r2SCAN predicts that a (100) slab of tetragonal VCr7 in I4/mmm (6.0 Å thick film) has a mean nearest-neighbour (NN) spacing of 2.399 angstrom, a film thickness t from the outermost nuclear positions of 4.093 angstrom and a separation of the closest pair of atoms of 2.364 angstrom. HSE06 predicts that the (010) surface of BeZnS2 in Pmc21 (18.8 Å film) has a mean nearest-neighbour (NN) spacing of 2.163 angstrom, a film thickness t from the outermost nuclear positions of 16.91 angstrom and a separation of the closest pair of atoms of 2.101 angstrom. r2SCAN predicts that a (001) slab of orthorhombic PdNi2P in Cmcm (9.7 Å thick film) has a mean nearest-neighbour (NN) spacing of 2.245 angstrom, a film thickness t from the outermost nuclear positions of 8.667 angstrom and a separation of the closest pair of atoms of 2.146 angstrom. r2SCAN gives a (11-20) slab of hexagonal CoMoP2 in P63/mmc (8.2 Å thick film) a mean nearest-neighbour (NN) spacing of 2.231 angstrom, a film thickness t from the outermost nuclear positions of 6.739 angstrom and a separation of the closest pair of atoms of 2.106 angstrom.